amorphous SiO2 surface bearing 4.1 OH groups per nm², SiH2I2 adsorbed, 1.45 nm² of surface per supercell by optB88-vdW//r2SCAN+rVV10 (remark: not checked against measurements; one patch of a glass that a learned potential made; the slab has a lower form) → molecular adsorption energy (negative if bound) -0.90 eV